Calculated properties

| crystal | space group | theory | result |
|---|---|---|---|
| Al4NP2Bi | P-4m2, #115 | DFT-LDA | C33 101.7 GPa; C44 42.98 GPa; VRH Poisson's ratio 0.328; polycrystalline P-wave velocity 5.554 km s⁻¹; polycrystalline transverse sound velocity 2.808 km s⁻¹; Debye temperature derived from elastic moduli 351.5 K |
| Sn2Sb2Te5 | P-3m1 | rVV10 | C33 49.18 GPa; C44 32.25 GPa; VRH Poisson's ratio 0.243 |